Computed values

Compound & Symmetry & Functional & G-modulus [GPa] & Modulus of elasticity in tension [GPa] \\
\hline
Ba$_2$GaGeP & P2$_1$/m & r²SCAN & 13 & 33 \\
Sr3Al2Si2 & Immm & r²SCAN & 34 & 82 \\
La$_2$IrGa & P2$_1$/m & r²SCAN & 19 & 51 \\
Sc$_4$HfN$_5$ & Immm & PBEsol & 178 & 423 \\